Simulation summary

With r2SCAN with spin–orbit coupling, we obtain for HfNAt (space group Pmmn) a spin-orbit-induced spin splitting in the valence band of 0.00 meV, a spin-splitting parameter α of the valence band of 0.00 eV Å, a conduction band spin-splitting energy of 0.00 meV and a SOC-induced spin-splitting parameter α (conduction band) of 0.00 eV Å.

With r2SCAN with spin–orbit coupling, we obtain for PbLaO₂Cl (space group P2₁/m) a spin-orbit-induced spin splitting in the valence band of 0.00 meV, a spin-splitting parameter α of the valence band of 0.00 eV Å, a conduction band spin-splitting energy of 0.00 meV and a SOC-induced spin-splitting parameter α (conduction band) of 0.00 eV Å.

Calculations on Na3Al(HPO4)(PO4)(OH) (space group C2/m) with r2SCAN with spin–orbit coupling yield a spin-orbit-induced spin splitting in the valence band of 0.00 meV, a spin-splitting parameter α of the valence band of 0.00 eV Å, a conduction band spin-splitting energy of 0.00 meV and a SOC-induced spin-splitting parameter α (conduction band) of 0.00 eV Å.

With r2SCAN with spin–orbit coupling, we obtain for LuBiCl₆ (space group C2) a spin-orbit-induced spin splitting in the valence band of 20 meV and a conduction band spin-splitting energy of 130 meV.

Calculations on orthorhombic YF₃ (space group Pnma) with r2SCAN with spin–orbit coupling yield a spin-orbit-induced spin splitting in the valence band of 0.00 meV, a spin-splitting parameter α of the valence band of 0.00 eV Å, a conduction band spin-splitting energy of 0.00 meV and a SOC-induced spin-splitting parameter α (conduction band) of 0.00 eV Å.

Calculations on Sr2InReN4 (space group P-1) with r2SCAN with spin–orbit coupling yield a spin-orbit-induced spin splitting in the valence band of 0.00 meV, a spin-splitting parameter α of the valence band of 0.00 eV Å, a conduction band spin-splitting energy of 0.00 meV and a SOC-induced spin-splitting parameter α (conduction band) of 0.00 eV Å.

With r2SCAN with spin–orbit coupling, we obtain for Cs2VTe2S (space group C2/m) a spin-orbit-induced spin splitting in the valence band of 0.00 meV, a spin-splitting parameter α of the valence band of 0.00 eV Å, a conduction band spin-splitting energy of 0.00 meV and a SOC-induced spin-splitting parameter α (conduction band) of 0.00 eV Å.

Calculations on K₄Nb₂Si₈O₂₃ (space group P-1) with r2SCAN with spin–orbit coupling yield a spin-orbit-induced spin splitting in the valence band of 0.00 meV, a spin-splitting parameter α of the valence band of 0.00 eV Å, a conduction band spin-splitting energy of 0.00 meV and a SOC-induced spin-splitting parameter α (conduction band) of 0.00 eV Å.

Calculations on Tl2Ni3PtS6 (space group P-3m1) with r2SCAN with spin–orbit coupling yield a spin-orbit-induced spin splitting in the valence band of 0.00 meV, a spin-splitting parameter α of the valence band of 0.00 eV Å, a conduction band spin-splitting energy of 0.00 meV and a SOC-induced spin-splitting parameter α (conduction band) of 0.00 eV Å.

Calculations on C₁₂H₁₃BN₈ (space group P2₁) with r2SCAN with spin–orbit coupling yield a spin-orbit-induced spin splitting in the valence band of 0.00 meV and a conduction band spin-splitting energy of 0.00 meV.

With r2SCAN with spin–orbit coupling, we obtain for Ga₃AsTe₃ (space group Pmn2₁) a spin-orbit-induced spin splitting in the valence band of 12 meV, a spin-splitting parameter α of the valence band of 0.29 eV Å, a conduction band spin-splitting energy of 8 meV and a SOC-induced spin-splitting parameter α (conduction band) of 0.49 eV Å.

Calculations on C12H34Cl2N2O2 (space group P-1) with r2SCAN with spin–orbit coupling yield a spin-orbit-induced spin splitting in the valence band of 0.00 meV, a spin-splitting parameter α of the valence band of 0.00 eV Å, a conduction band spin-splitting energy of 0.00 meV and a SOC-induced spin-splitting parameter α (conduction band) of 0.00 eV Å.

Calculations on CdCN₂ (space group R-3m) with r2SCAN with spin–orbit coupling yield a spin-orbit-induced spin splitting in the valence band of 0.00 meV, a spin-splitting parameter α of the valence band of 0.00 eV Å, a conduction band spin-splitting energy of 0.00 meV and a SOC-induced spin-splitting parameter α (conduction band) of 0.00 eV Å.

Calculations on C₉H₈O (space group P2₁/c) with r2SCAN with spin–orbit coupling yield a spin-orbit-induced spin splitting in the valence band of 0.00 meV, a spin-splitting parameter α of the valence band of 0.00 eV Å, a conduction band spin-splitting energy of 0.00 meV and a SOC-induced spin-splitting parameter α (conduction band) of 0.00 eV Å.

Calculations on CuSnSeF (space group P4/nmm) with r2SCAN with spin–orbit coupling yield a spin-orbit-induced spin splitting in the valence band of 0.00 meV, a spin-splitting parameter α of the valence band of 0.00 eV Å, a conduction band spin-splitting energy of 0.00 meV and a SOC-induced spin-splitting parameter α (conduction band) of 0.00 eV Å.

With r2SCAN with spin–orbit coupling, we obtain for Ba₃Sb₂ (space group I-42d) a spin-orbit-induced spin splitting in the valence band of 0.00 meV and a conduction band spin-splitting energy of 0.00 meV.

Calculations on CaB₃O₄(OH)₃ (space group P2₁/c) with r2SCAN with spin–orbit coupling yield a spin-orbit-induced spin splitting in the valence band of 0.00 meV, a spin-splitting parameter α of the valence band of 0.00 eV Å, a conduction band spin-splitting energy of 0.00 meV and a SOC-induced spin-splitting parameter α (conduction band) of 0.00 eV Å.

With r2SCAN with spin–orbit coupling, we obtain for HP-CsB₅O₈ a spin-orbit-induced spin splitting in the valence band of 0.00 meV, a spin-splitting parameter α of the valence band of 0.00 eV Å, a conduction band spin-splitting energy of 0.00 meV and a SOC-induced spin-splitting parameter α (conduction band) of 0.00 eV Å.

Calculations on Sr₈CaP₆ (space group R-3) with r2SCAN with spin–orbit coupling yield a spin-orbit-induced spin splitting in the valence band of 0.00 meV, a spin-splitting parameter α of the valence band of 0.00 eV Å, a conduction band spin-splitting energy of 0.00 meV and a SOC-induced spin-splitting parameter α (conduction band) of 0.00 eV Å.

Calculations on hilgardite (Ca₂B₅O₉Cl·H₂O) (space group Cc) with r2SCAN with spin–orbit coupling yield a spin-orbit-induced spin splitting in the valence band of 0.00 meV and a conduction band spin-splitting energy of 0.00 meV.

Calculations on YGaTeO6 (space group P-31c) with r2SCAN with spin–orbit coupling yield a spin-orbit-induced spin splitting in the valence band of 0.00 meV, a spin-splitting parameter α of the valence band of 0.00 eV Å, a conduction band spin-splitting energy of 0.00 meV and a SOC-induced spin-splitting parameter α (conduction band) of 0.00 eV Å.

Calculations on CsGeAt₃ (space group R3m) with r2SCAN with spin–orbit coupling yield a spin-orbit-induced spin splitting in the valence band of 28 meV, a spin-splitting parameter α of the valence band of 0.68 eV Å and a conduction band spin-splitting energy of 67 meV.

With r2SCAN with spin–orbit coupling, we obtain for Rb₃KBr₄ (space group Pm-3m) a spin-orbit-induced spin splitting in the valence band of 0.00 meV, a spin-splitting parameter α of the valence band of 0.00 eV Å, a conduction band spin-splitting energy of 0.00 meV and a SOC-induced spin-splitting parameter α (conduction band) of 0.00 eV Å.

With r2SCAN with spin–orbit coupling, we obtain for Rb₂Hg₃Br₈ (space group C2/m) a spin-orbit-induced spin splitting in the valence band of 0.00 meV, a spin-splitting parameter α of the valence band of 0.00 eV Å, a conduction band spin-splitting energy of 0.00 meV and a SOC-induced spin-splitting parameter α (conduction band) of 0.00 eV Å.

Calculations on CsCuSeBr₆ (space group C2) with r2SCAN with spin–orbit coupling yield a spin-orbit-induced spin splitting in the valence band of 22 meV and a conduction band spin-splitting energy of 120 meV.

Calculations on C₇H₇BO₃ (space group Cc) with r2SCAN with spin–orbit coupling yield a spin-orbit-induced spin splitting in the valence band of 1 meV and a conduction band spin-splitting energy of 0.00 meV.

Calculations on C₉H₈N₂O (space group P-1) with r2SCAN with spin–orbit coupling yield a spin-orbit-induced spin splitting in the valence band of 0.00 meV, a spin-splitting parameter α of the valence band of 0.00 eV Å, a conduction band spin-splitting energy of 0.00 meV and a SOC-induced spin-splitting parameter α (conduction band) of 0.00 eV Å.

Calculations on Cs₆AuH₅ (space group C2/m) with r2SCAN with spin–orbit coupling yield a spin-orbit-induced spin splitting in the valence band of 0.00 meV, a spin-splitting parameter α of the valence band of 0.00 eV Å, a conduction band spin-splitting energy of 0.00 meV and a SOC-induced spin-splitting parameter α (conduction band) of 0.00 eV Å.

Calculations on C4H10CoKN2O7 (space group P2/c) with r2SCAN with spin–orbit coupling yield a spin-orbit-induced spin splitting in the valence band of 0.00 meV, a spin-splitting parameter α of the valence band of 0.00 eV Å, a conduction band spin-splitting energy of 0.00 meV and a SOC-induced spin-splitting parameter α (conduction band) of 0.00 eV Å.

Calculations on C₁₀H₁₆Cl₄Se (space group C2/c) with r2SCAN with spin–orbit coupling yield a spin-orbit-induced spin splitting in the valence band of 0.00 meV, a spin-splitting parameter α of the valence band of 0.00 eV Å, a conduction band spin-splitting energy of 0.00 meV and a SOC-induced spin-splitting parameter α (conduction band) of 0.00 eV Å.

Calculations on Rb₂Sc₂SnS₆ (space group C2/m) with r2SCAN with spin–orbit coupling yield a spin-orbit-induced spin splitting in the valence band of 0.00 meV, a spin-splitting parameter α of the valence band of 0.00 eV Å, a conduction band spin-splitting energy of 0.00 meV and a SOC-induced spin-splitting parameter α (conduction band) of 0.00 eV Å.

Calculations on FeSi₄As₄ (space group P1) with r2SCAN with spin–orbit coupling yield a spin-orbit-induced spin splitting in the valence band of 7 meV, a spin-splitting parameter α of the valence band of 0.15 eV Å and a conduction band spin-splitting energy of 3 meV.